Relaxed structures from a DFT study of the reaction O-Ti(OEt)3* + H2O → O-Ti(OH)(OEt)2* + EtOH (co-reactant's ligand exchange; following O-H* + Ti(OEt)4 → O-Ti(OEt)3* + EtOH; the grafted Ti is bonded to one O and one OH of the surface) on hydroxylated anatase TiO2(001), with 4.7 terminal OH per nm²

They can include metastable forms and reference structures, such as a clean host or a free molecule. Learned potentials proposed many of the starting structures, and made any amorphous part.

A slab (C4H22O81Ti37), relaxed in r2SCAN+rVV10 with the first 63 atoms held:
144
Lattice="11.3252 0 0 0 11.3252 0 0 0 30" pbc="T T F"
H 8.209 0.358 6
H 1.219 0.565 6.51
H 5.074 3.08 6.616
O 7.602 0.597 6.709
H 11.316 2.146 6.725
O 0.296 0.587 6.818
O 3.492 0.589 6.821
H 3.692 1.567 6.768
H 7.426 2.144 6.76
O 11.254 3.138 6.787
O 4.137 3.077 6.883
O 7.269 3.125 6.881
O 0.017 5.879 7.621
O 3.733 5.895 7.627
O 7.56 5.909 7.598
O 11.28 9.149 7.622
O 3.805 9.166 7.598
O 7.571 9.197 7.658
Ti 11.31 4.165 8.206
Ti 3.755 10.856 8.22
Ti 7.536 10.867 8.233
Ti 3.772 4.221 8.28
Ti 7.527 4.213 8.252
Ti 11.322 10.812 8.269
Ti -0.001 7.499 8.414
Ti 3.772 7.538 8.405
Ti 7.549 7.511 8.417
O 5.666 11.151 8.643
O 1.909 3.917 8.657
O 9.411 4.004 8.693
O 9.453 11.131 8.65
O 5.644 4.198 8.778
O 5.663 7.532 8.775
O 9.434 7.519 8.785
O 1.884 7.566 8.78
O 1.871 10.9 8.752
O 3.765 3.738 10.233
O 7.541 3.722 10.218
O 11.323 3.737 10.187
O 7.551 11.246 10.197
O 11.315 11.25 10.237
O 3.781 11.277 10.204
O 3.774 7.502 10.328
O 7.546 7.479 10.333
O 11.324 7.494 10.337
Ti 1.874 3.714 10.639
Ti 9.431 3.734 10.633
Ti 5.655 11.305 10.639
Ti 9.438 11.298 10.65
Ti 5.659 3.75 10.664
Ti 1.887 7.501 10.727
Ti 5.658 7.518 10.728
Ti 9.437 7.509 10.728
Ti 1.89 11.271 10.658
O 1.876 1.839 11.058
O 5.665 1.846 11.059
O 9.434 1.844 11.06
O 1.883 5.615 11.093
O 5.657 5.631 11.125
O 9.435 5.617 11.103
O 1.894 9.389 11.119
O 5.66 9.404 11.093
O 9.427 9.398 11.096
O 1.898 11.288 12.648
O 5.626 11.297 12.618
O 9.461 11.29 12.624
O 1.873 3.728 12.676
O 5.673 3.728 12.687
O 9.421 3.724 12.694
O 1.881 7.508 12.677
O 5.65 7.521 12.699
O 9.445 7.507 12.694
Ti 1.89 9.411 13.034
Ti 5.652 9.418 13.02
Ti 9.449 9.409 13.019
Ti 5.669 1.845 13.091
Ti 9.439 1.841 13.093
Ti 1.898 1.854 13.095
Ti 1.878 5.609 13.108
Ti 5.688 5.595 13.124
Ti 9.403 5.597 13.133
O 0.009 9.407 13.421
O 3.769 9.414 13.428
O 7.55 9.44 13.377
O 0 1.806 13.514
O 3.769 1.841 13.538
O 7.55 1.774 13.501
O 3.776 5.64 13.54
O 7.539 5.662 13.544
O 11.308 5.628 13.57
O 5.668 1.637 15.035
O 1.89 5.961 15.028
O 1.887 9.402 14.998
O 9.444 9.423 14.957
O 5.663 9.482 14.967
O 1.875 1.642 15.058
O 9.45 1.644 15.062
O 5.635 5.717 15.138
O 9.427 5.729 15.141
Ti -0.001 9.399 15.338
Ti 3.777 9.437 15.342
Ti 7.554 9.448 15.272
Ti 0.007 1.391 15.485
Ti 3.769 1.439 15.528
Ti 7.517 1.546 15.515
H 8.758 3.739 15.508
Ti 3.774 6.091 15.489
Ti 11.323 6.073 15.528
Ti 7.51 5.987 15.643
O 7.843 3.597 15.792
O 7.538 7.752 15.943
O 7.607 11.13 15.992
O 3.827 7.773 16.097
O 11.276 7.763 16.135
O 11.307 11.042 16.126
O 3.773 11.064 16.149
O 0.008 2.504 16.927
O 3.834 2.484 16.943
H 0.312 4.057 16.929
H 3.742 3.478 17.004
O 3.469 5.026 16.978
O 0.244 5.052 16.995
H 2.547 5.08 17.282
O 7.099 1.959 17.415
O 7.384 5.511 17.384
H 10.562 2.632 17.529
H 6.002 0.256 17.763
Ti 7.674 3.797 17.907
C 6.494 1.035 18.346
H 10.017 4.427 18.289
O 9.437 3.655 18.401
H 8.313 11.264 18.696
H 5.73 1.586 18.895
C 7.545 0.463 19.267
O 6.661 3.837 19.374
H 5.279 5.344 19.361
H 4.626 3.713 19.571
H 8.017 1.253 19.853
C 5.448 4.381 19.857
H 7.085 11.079 19.959
C 5.516 4.542 21.361
H 6.33 5.214 21.636
H 4.581 4.959 21.736
H 5.683 3.578 21.844

A slab (C4H22O81Ti37), relaxed in r2SCAN+rVV10 with the first 63 atoms held:
144
Lattice="11.3252 0 0 0 11.3252 0 0 0 30" pbc="T T F"
H 8.209 0.358 6
H 1.219 0.565 6.51
H 5.074 3.08 6.616
O 7.602 0.597 6.709
H 11.316 2.146 6.725
O 0.296 0.587 6.818
O 3.492 0.589 6.821
H 3.692 1.567 6.768
H 7.426 2.144 6.76
O 11.254 3.138 6.787
O 4.137 3.077 6.883
O 7.269 3.125 6.881
O 0.017 5.879 7.621
O 3.733 5.895 7.627
O 7.56 5.909 7.598
O 11.28 9.149 7.622
O 3.805 9.166 7.598
O 7.571 9.197 7.658
Ti 11.31 4.165 8.206
Ti 3.755 10.856 8.22
Ti 7.536 10.867 8.233
Ti 3.772 4.221 8.28
Ti 7.527 4.213 8.252
Ti 11.322 10.812 8.269
Ti -0.001 7.499 8.414
Ti 3.772 7.538 8.405
Ti 7.549 7.511 8.417
O 5.666 11.151 8.643
O 1.909 3.917 8.657
O 9.411 4.004 8.693
O 9.453 11.131 8.65
O 5.644 4.198 8.778
O 5.663 7.532 8.775
O 9.434 7.519 8.785
O 1.884 7.566 8.78
O 1.871 10.9 8.752
O 3.765 3.738 10.233
O 7.541 3.722 10.218
O 11.323 3.737 10.187
O 7.551 11.246 10.197
O 11.315 11.25 10.237
O 3.781 11.277 10.204
O 3.774 7.502 10.328
O 7.546 7.479 10.333
O 11.324 7.494 10.337
Ti 1.874 3.714 10.639
Ti 9.431 3.734 10.633
Ti 5.655 11.305 10.639
Ti 9.438 11.298 10.65
Ti 5.659 3.75 10.664
Ti 1.887 7.501 10.727
Ti 5.658 7.518 10.728
Ti 9.437 7.509 10.728
Ti 1.89 11.271 10.658
O 1.876 1.839 11.058
O 5.665 1.846 11.059
O 9.434 1.844 11.06
O 1.883 5.615 11.093
O 5.657 5.631 11.125
O 9.435 5.617 11.103
O 1.894 9.389 11.119
O 5.66 9.404 11.093
O 9.427 9.398 11.096
O 1.898 11.289 12.648
O 5.624 11.298 12.617
O 9.46 11.29 12.623
O 1.873 3.728 12.676
O 5.671 3.728 12.688
O 9.42 3.724 12.694
O 1.88 7.508 12.678
O 5.651 7.521 12.699
O 9.444 7.507 12.693
Ti 1.889 9.411 13.033
Ti 5.652 9.417 13.02
Ti 9.449 9.407 13.019
Ti 5.659 1.844 13.092
Ti 9.43 1.84 13.094
Ti 1.888 1.854 13.095
Ti 1.878 5.609 13.108
Ti 5.69 5.594 13.124
Ti 9.405 5.594 13.132
O 0.008 9.408 13.421
O 3.768 9.414 13.428
O 7.549 9.444 13.376
O 0 1.808 13.515
O 3.767 1.84 13.539
O 7.549 1.775 13.503
O 3.776 5.643 13.54
O 7.539 5.662 13.544
O 11.308 5.628 13.569
O 5.665 1.629 15.035
O 1.89 5.958 15.029
O 1.886 9.398 14.998
O 9.444 9.422 14.957
O 5.662 9.486 14.966
O 1.872 1.639 15.058
O 9.448 1.639 15.06
O 5.636 5.715 15.14
O 9.427 5.728 15.139
Ti 3.776 9.435 15.342
Ti 11.323 9.397 15.339
Ti 7.554 9.454 15.272
Ti 0.005 1.389 15.486
Ti 3.767 1.435 15.526
Ti 7.515 1.547 15.516
H 8.758 3.741 15.527
Ti 3.775 6.09 15.487
Ti 11.323 6.071 15.529
Ti 7.514 5.994 15.642
O 7.843 3.585 15.804
O 7.534 7.758 15.944
O 7.61 11.13 15.997
O 3.831 7.771 16.098
O 11.275 7.761 16.135
O 11.307 11.041 16.127
O 3.769 11.062 16.151
O 3.831 2.484 16.939
O 11.324 2.502 16.928
H 0.301 4.055 16.933
H 3.736 3.477 16.994
O 3.473 5.023 16.978
O 0.238 5.051 16.996
H 2.554 5.083 17.288
O 7.081 1.958 17.416
O 7.415 5.515 17.378
H 10.553 2.623 17.531
H 5.976 0.257 17.744
Ti 7.656 3.795 17.915
C 6.473 1.026 18.337
H 9.992 4.415 18.317
O 9.418 3.638 18.415
H 8.29 11.247 18.669
H 5.712 1.573 18.893
H 5.233 6.077 18.934
C 7.522 0.436 19.249
H 4.601 3.697 19.372
O 6.647 3.823 19.38
H 7.995 1.215 19.85
C 5.401 4.182 19.944
C 5.219 5.685 19.95
H 7.06 11.041 19.927
H 4.26 5.937 20.406
H 6.015 6.164 20.521
H 5.376 3.78 20.963

A slab (C4H22O81Ti37), relaxed in r2SCAN+rVV10 with the first 63 atoms held:
144
Lattice="11.3252 0 0 0 11.3252 0 0 0 30" pbc="T T F"
H 8.209 0.358 6
H 1.219 0.565 6.51
H 5.074 3.08 6.616
O 7.602 0.597 6.709
H 11.316 2.146 6.725
O 0.296 0.587 6.818
O 3.492 0.589 6.821
H 3.692 1.567 6.768
H 7.426 2.144 6.76
O 11.254 3.138 6.787
O 4.137 3.077 6.883
O 7.269 3.125 6.881
O 0.017 5.879 7.621
O 3.733 5.895 7.627
O 7.56 5.909 7.598
O 11.28 9.149 7.622
O 3.805 9.166 7.598
O 7.571 9.197 7.658
Ti 11.31 4.165 8.206
Ti 3.755 10.856 8.22
Ti 7.536 10.867 8.233
Ti 3.772 4.221 8.28
Ti 7.527 4.213 8.252
Ti 11.322 10.812 8.269
Ti -0.001 7.499 8.414
Ti 3.772 7.538 8.405
Ti 7.549 7.511 8.417
O 5.666 11.151 8.643
O 1.909 3.917 8.657
O 9.411 4.004 8.693
O 9.453 11.131 8.65
O 5.644 4.198 8.778
O 5.663 7.532 8.775
O 9.434 7.519 8.785
O 1.884 7.566 8.78
O 1.871 10.9 8.752
O 3.765 3.738 10.233
O 7.541 3.722 10.218
O 11.323 3.737 10.187
O 7.551 11.246 10.197
O 11.315 11.25 10.237
O 3.781 11.277 10.204
O 3.774 7.502 10.328
O 7.546 7.479 10.333
O 11.324 7.494 10.337
Ti 1.874 3.714 10.639
Ti 9.431 3.734 10.633
Ti 5.655 11.305 10.639
Ti 9.438 11.298 10.65
Ti 5.659 3.75 10.664
Ti 1.887 7.501 10.727
Ti 5.658 7.518 10.728
Ti 9.437 7.509 10.728
Ti 1.89 11.271 10.658
O 1.876 1.839 11.058
O 5.665 1.846 11.059
O 9.434 1.844 11.06
O 1.883 5.615 11.093
O 5.657 5.631 11.125
O 9.435 5.617 11.103
O 1.894 9.389 11.119
O 5.66 9.404 11.093
O 9.427 9.398 11.096
O 1.898 11.286 12.643
O 5.631 11.298 12.619
O 9.46 11.291 12.623
O 1.874 3.728 12.676
O 5.671 3.733 12.687
O 9.425 3.727 12.694
O 1.885 7.505 12.685
O 5.65 7.521 12.698
O 9.44 7.509 12.692
Ti 1.889 9.409 13.033
Ti 5.652 9.418 13.02
Ti 9.445 9.411 13.018
Ti 1.895 1.846 13.095
Ti 5.666 1.847 13.09
Ti 9.436 1.841 13.098
Ti 1.879 5.6 13.108
Ti 5.692 5.598 13.126
Ti 9.397 5.597 13.125
O 0.007 9.418 13.417
O 3.769 9.423 13.426
O 7.549 9.444 13.379
O 0.004 1.813 13.525
O 3.776 1.842 13.528
O 7.551 1.78 13.501
O 11.309 5.648 13.55
O 7.54 5.662 13.544
O 3.771 5.65 13.55
O 1.889 1.591 15.034
O 5.67 1.64 15.035
O 1.886 9.402 14.995
O 9.443 9.429 14.957
O 5.661 9.461 14.968
O 9.446 1.64 15.057
O 5.635 5.717 15.141
O 9.439 5.731 15.144
O 1.875 5.867 15.066
Ti 3.776 9.429 15.339
Ti 7.553 9.45 15.277
Ti 11.322 9.41 15.333
Ti 0.01 1.387 15.495
Ti 3.771 1.423 15.516
Ti 7.52 1.553 15.514
H 8.768 3.738 15.501
Ti 3.778 6.072 15.5
Ti 11.317 6.076 15.505
Ti 7.51 5.986 15.663
O 7.854 3.6 15.791
O 7.544 7.757 15.95
O 7.598 11.134 15.991
O 3.8 7.754 16.088
O 11.275 7.756 16.107
O 11.308 11.033 16.142
O 3.785 11.049 16.15
O 0.071 2.444 16.942
O 3.81 2.475 16.924
H 0.34 3.4 16.916
H 3.762 3.472 16.992
O 0.18 5.022 17.011
O 3.548 5.023 17.021
O 7.101 1.974 17.424
H 2.66 5.092 17.405
O 7.401 5.516 17.385
H 10.748 4.913 17.625
H 5.986 0.282 17.771
Ti 7.715 3.784 17.919
H 10.064 2.982 18.025
C 6.509 1.04 18.356
O 9.471 3.682 18.372
H 8.326 11.245 18.627
H 5.775 1.596 18.939
C 7.577 0.432 19.233
H 5.448 5.459 19.279
H 4.112 3.334 19.358
O 6.754 3.89 19.419
H 8.071 1.2 19.832
H 7.128 11.032 19.914
C 5.703 4.655 19.979
C 4.493 3.792 20.271
H 3.7 4.402 20.707
H 6.083 5.11 20.899
H 4.745 3.001 20.98

A slab (C4H22O81Ti37), relaxed in r2SCAN+rVV10 with the first 63 atoms held:
144
Lattice="11.3252 0 0 0 11.3252 0 0 0 30" pbc="T T F"
H 8.209 0.358 6
H 1.219 0.565 6.51
H 5.074 3.08 6.616
O 7.602 0.597 6.709
H 11.316 2.146 6.725
O 0.296 0.587 6.818
O 3.492 0.589 6.821
H 3.692 1.567 6.768
H 7.426 2.144 6.76
O 11.254 3.138 6.788
O 4.137 3.077 6.883
O 7.269 3.125 6.881
O 0.017 5.879 7.621
O 3.733 5.895 7.627
O 7.56 5.909 7.598
O 11.28 9.149 7.622
O 3.805 9.166 7.598
O 7.571 9.197 7.658
Ti 11.31 4.165 8.206
Ti 3.755 10.856 8.22
Ti 7.536 10.867 8.233
Ti 3.772 4.221 8.28
Ti 7.527 4.213 8.252
Ti 11.322 10.812 8.269
Ti -0.001 7.499 8.414
Ti 3.772 7.538 8.405
Ti 7.549 7.511 8.417
O 9.453 11.131 8.65
O 5.666 11.151 8.643
O 1.91 3.917 8.657
O 9.411 4.004 8.693
O 5.644 4.198 8.778
O 5.663 7.532 8.775
O 9.434 7.519 8.785
O 1.884 7.566 8.78
O 1.871 10.9 8.752
O 3.765 3.738 10.233
O 7.541 3.722 10.218
O 11.323 3.737 10.187
O 7.551 11.246 10.197
O 11.315 11.25 10.237
O 3.781 11.277 10.204
O 3.774 7.502 10.328
O 7.546 7.479 10.333
O 11.324 7.494 10.337
Ti 1.874 3.714 10.639
Ti 9.431 3.734 10.633
Ti 5.655 11.305 10.639
Ti 9.438 11.298 10.65
Ti 5.659 3.75 10.664
Ti 1.887 7.501 10.727
Ti 5.658 7.518 10.728
Ti 9.437 7.51 10.728
Ti 1.89 11.271 10.658
O 1.876 1.839 11.058
O 5.665 1.846 11.06
O 9.434 1.844 11.06
O 1.883 5.615 11.093
O 5.657 5.632 11.125
O 9.435 5.617 11.103
O 1.894 9.389 11.119
O 5.66 9.404 11.093
O 9.427 9.398 11.096
O 1.899 11.289 12.648
O 5.626 11.297 12.618
O 9.461 11.29 12.624
O 1.873 3.728 12.675
O 5.671 3.728 12.687
O 9.422 3.724 12.693
O 1.882 7.507 12.678
O 5.652 7.522 12.699
O 9.444 7.507 12.693
Ti 1.89 9.411 13.032
Ti 5.653 9.418 13.02
Ti 9.449 9.409 13.019
Ti 5.661 1.844 13.091
Ti 9.431 1.842 13.094
Ti 1.89 1.854 13.094
Ti 1.879 5.609 13.109
Ti 5.691 5.594 13.124
Ti 9.406 5.596 13.132
O 0.009 9.406 13.42
O 3.769 9.414 13.428
O 7.55 9.443 13.376
O 0.001 1.806 13.514
O 3.768 1.838 13.537
O 7.55 1.776 13.502
O 3.777 5.642 13.54
O 7.539 5.662 13.542
O 11.309 5.63 13.569
O 5.666 1.636 15.035
O 1.891 5.952 15.031
O 1.887 9.401 14.997
O 9.445 9.425 14.957
O 5.662 9.486 14.967
O 1.873 1.649 15.059
O 9.45 1.647 15.061
O 5.636 5.718 15.139
O 9.427 5.731 15.137
Ti 3.776 9.436 15.34
Ti 11.324 9.399 15.337
Ti 7.554 9.454 15.272
Ti 0.006 1.393 15.486
Ti 3.768 1.439 15.526
Ti 7.516 1.551 15.516
H 8.757 3.743 15.524
Ti 3.776 6.09 15.487
Ti 11.323 6.072 15.529
Ti 7.514 5.993 15.642
O 7.841 3.594 15.801
O 7.536 7.758 15.942
O 7.61 11.134 15.992
O 3.828 7.772 16.096
O 11.277 7.762 16.133
O 11.308 11.044 16.124
O 3.77 11.065 16.148
O 0.004 2.501 16.932
O 3.835 2.483 16.943
H 0.304 4.057 16.935
H 3.743 3.477 16.999
O 3.483 5.025 16.982
O 0.231 5.052 16.997
H 2.568 5.089 17.301
O 7.088 1.96 17.416
O 7.409 5.519 17.38
H 10.558 2.622 17.534
H 5.988 0.257 17.752
Ti 7.659 3.8 17.915
C 6.493 1.024 18.341
H 9.999 4.424 18.282
O 9.423 3.652 18.406
H 8.315 11.247 18.644
H 5.739 1.568 18.91
H 5.211 6.061 18.937
C 7.555 0.433 19.237
H 4.613 3.684 19.422
O 6.657 3.822 19.384
H 8.036 1.21 19.833
H 7.104 11.034 19.919
C 5.421 4.182 19.97
C 5.23 5.684 19.959
H 4.282 5.937 20.439
H 6.038 6.177 20.499
H 5.421 3.795 20.995

A slab (C4H22O81Ti37), relaxed in r2SCAN+rVV10 with the first 63 atoms held:
144
Lattice="11.3252 0 0 0 11.3252 0 0 0 30" pbc="T T F"
H 8.209 0.358 6
H 1.219 0.565 6.51
H 5.074 3.08 6.616
O 7.602 0.597 6.709
H 11.316 2.146 6.725
O 0.296 0.587 6.818
O 3.492 0.589 6.821
H 3.692 1.567 6.768
H 7.426 2.144 6.76
O 11.254 3.138 6.788
O 4.137 3.077 6.883
O 7.269 3.125 6.881
O 0.017 5.879 7.621
O 3.733 5.895 7.627
O 7.56 5.909 7.598
O 11.28 9.149 7.622
O 3.805 9.166 7.598
O 7.571 9.197 7.658
Ti 11.31 4.165 8.206
Ti 3.755 10.856 8.22
Ti 7.536 10.867 8.233
Ti 3.772 4.221 8.28
Ti 7.527 4.213 8.252
Ti 11.322 10.812 8.269
Ti -0.001 7.499 8.414
Ti 3.772 7.538 8.405
Ti 7.549 7.511 8.417
O 9.453 11.131 8.65
O 5.666 11.151 8.643
O 1.91 3.917 8.657
O 9.411 4.004 8.693
O 5.644 4.198 8.778
O 5.663 7.532 8.775
O 9.434 7.519 8.785
O 1.884 7.566 8.78
O 1.871 10.9 8.752
O 3.765 3.738 10.233
O 7.541 3.722 10.218
O 11.323 3.737 10.187
O 7.551 11.246 10.197
O 11.315 11.25 10.237
O 3.781 11.277 10.204
O 3.774 7.502 10.328
O 7.546 7.479 10.333
O 11.324 7.494 10.337
Ti 1.874 3.714 10.639
Ti 9.431 3.734 10.633
Ti 5.655 11.305 10.639
Ti 9.438 11.298 10.65
Ti 5.659 3.75 10.664
Ti 1.887 7.501 10.727
Ti 5.658 7.518 10.728
Ti 9.437 7.51 10.728
Ti 1.89 11.271 10.658
O 1.876 1.839 11.058
O 5.665 1.846 11.06
O 9.434 1.844 11.06
O 1.883 5.615 11.093
O 5.657 5.632 11.125
O 9.435 5.617 11.103
O 1.894 9.389 11.119
O 5.66 9.404 11.093
O 9.427 9.398 11.096
O 1.9 11.287 12.643
O 5.627 11.298 12.618
O 9.459 11.292 12.623
O 1.873 3.729 12.676
O 5.67 3.733 12.688
O 9.423 3.726 12.693
O 1.882 7.505 12.684
O 5.654 7.52 12.699
O 9.437 7.509 12.693
Ti 1.889 9.409 13.033
Ti 5.652 9.419 13.021
Ti 9.444 9.409 13.019
Ti 1.894 1.847 13.097
Ti 5.663 1.847 13.091
Ti 9.432 1.838 13.099
Ti 1.877 5.602 13.108
Ti 5.692 5.598 13.126
Ti 9.396 5.594 13.124
O 0.007 9.422 13.418
O 3.768 9.421 13.428
O 7.547 9.446 13.378
O 0.003 1.816 13.526
O 3.774 1.845 13.531
O 7.549 1.784 13.501
O 11.307 5.649 13.548
O 7.54 5.661 13.545
O 3.771 5.652 13.55
O 1.887 1.594 15.037
O 5.668 1.63 15.034
O 1.885 9.396 14.996
O 9.442 9.428 14.956
O 5.66 9.463 14.968
O 9.443 1.628 15.053
O 5.635 5.714 15.144
O 9.439 5.726 15.145
O 1.873 5.87 15.063
Ti 3.775 9.424 15.34
Ti 11.321 9.411 15.332
Ti 7.553 9.452 15.278
Ti 0.008 1.387 15.494
Ti 3.77 1.42 15.52
Ti 7.518 1.548 15.518
H 8.774 3.736 15.521
Ti 3.78 6.068 15.498
Ti 11.316 6.077 15.502
Ti 7.513 5.993 15.664
O 7.862 3.582 15.809
O 7.542 7.763 15.955
O 7.601 11.13 16
O 3.806 7.751 16.09
O 11.269 7.754 16.105
O 11.31 11.033 16.142
O 3.78 11.045 16.151
O 0.054 2.452 16.935
O 3.816 2.466 16.934
H 0.32 3.409 16.915
H 3.752 3.462 16.998
O 0.186 5.025 17.015
O 3.531 5.011 17.01
O 7.078 1.967 17.419
H 2.637 5.083 17.379
O 7.424 5.518 17.379
H 10.766 4.945 17.644
H 5.968 0.27 17.751
Ti 7.705 3.777 17.923
H 10.051 2.977 18.026
C 6.477 1.033 18.343
O 9.45 3.657 18.398
H 8.291 11.244 18.647
H 5.725 1.58 18.912
H 5.332 6.092 18.974
C 7.533 0.433 19.239
H 4.684 3.705 19.35
O 6.732 3.828 19.414
H 8.017 1.206 19.839
H 7.075 11.036 19.917
C 5.471 4.177 19.952
C 5.289 5.68 19.982
H 4.318 5.924 20.418
H 6.07 6.146 20.584
H 5.417 3.756 20.962
